Simulation summary

r2SCAN run on alpha-pentatantalum trisilicide, isolated Cu solute atom finished: heat of solution of Cu = -0.65 eV, heat of solution of Cu at saturation = -0.59 eV, change of volume by one atom of Cu = -0.1 Å³, excess of the heat at saturation over that from the element = 0.06 eV
r2SCAN+rVV10 run on Cs8(SH)4(SeH)3F in Pm finished: depth of the self-trapped hole's level = 1.67 eV, hole self-trapping energy = 0.66 eV
r2SCAN run on Ca₃Ga₂P₄ in C2/c, #15 finished: net moment = 0.0 μB/atom
r2SCAN+rVV10, against HSE06's band edges run on CdZn₂O₃ in Cmc2₁, #36, Li on the Zn site finished: defect's acceptor level, above the valence-band top = 0.19 eV, defect's deepest level, from the nearer band edge = 0.19 eV
r2SCAN run on La₁₆MnIr₇O₄₈ in P1̄, #2 (remark: the magnetic order is undecided) finished: largest atomic moment = 2.29 μB, magnetisation = 0.11 T, size of the spin polarisation at Fermi level = 92 %, lead of parallel spins over the best other order = -5 meV per magnetic atom
r2SCAN run on trisodium vanadate (Na₃VO₄) in Imma, #74, (1 0 1) surface plane finished: ionization energy = 5.5 eV
r2SCAN+rVV10 run on NaTh₂Ga₂Ge₂N₂ in P3̄m1, #164, (0001) surface plane finished: work function = 2.8 eV
HSE06 run on Bi2O3 in P23 finished: theoretical band gap = 3.1 eV; vs measured: Bi2O3 (P21/c): band gap = 2.8 eV (approximate)
r2SCAN+rVV10 run on Sc₁₈GeTe₂₈ in R3, #146 finished: density = 5.23 g/cm³, energy above competing phases = 52 meV/atom, cohesive energy = 4.52 eV/atom
the study of a defect (r2SCAN+rVV10, along one configuration coordinate) run on (COS)(CO₂)₇ in P2₁, #4, N on the O site finished: room-temperature width of the acceptor's emission band = 0.44 eV, defect's Huang-Rhys factor = 4.9
HSE06 run on ordered Ga₀.₂₅Al₁.₇₅O₃ in R3̄, #148 finished: theoretical band gap with spin-orbit coupling = 7.41 eV
r2SCAN+rVV10 run on BeZr₄Ta₂Br₁₂ in P1̄, #2 finished: energy of formation = -1.2 eV/atom
r2SCAN run on CoHf2N4 in Fd-3m finished: density = 9.15 g/cm³, energy above competing phases = 436 meV/atom, cohesive energy = 6.05 eV/atom, states at Fermi level = 0.09 per eV per atom
r2SCAN+rVV10 run on C₁₇H₂₃ in P3̄, #147, (0001) surface plane finished: surface energy = 0.0 J/m2
r2SCAN run on BaSr₃Ga₂Nb₂O₁₂ in P4₂/mcm, #132, neutral O vacancy finished: change of the net moment by a vacancy = 0.00 μB
optB86b-vdW run on PdBi in P4/nmm, #129, (0 0 1) surface plane finished: surface energy = 0.5 J/m2